We ran r2SCAN+U on Fe3Ba2O8 in P-1, no. 2 (at a temperature of 600 K) and found that its median vg of heat-carrying phonons along the direction of lowest κ is 1.8 km/s and its κ-weighted median phonon lifetime for transport along the least conductive direction is 4.2 ps.
We ran r2SCAN+rVV10 on GeP2S6 in R3, no. 146 (at a temperature of 300 K) and found that its median vg of heat-carrying phonons along the direction of lowest κ is 2.1 km/s and its κ-weighted median phonon lifetime for transport along the least conductive direction is 34 ps.
We ran r2SCAN on Au2ZnO4 in I4_1/amd, no. 141 (at a temperature of 600 K) and found that its median vg of heat-carrying phonons along the direction of lowest κ is 1.1 km/s and its κ-weighted median phonon lifetime for transport along the least conductive direction is 11 ps.
We ran r2SCAN+rVV10 on PdSiSeS2 in C2/m (at 300 K) and found that its median group speed of heat-carrying modes in the direction of best heat conduction is 2.7 km/s and its median phonon lifetime (heat-carrying modes, κ_max direction) is 18 ps.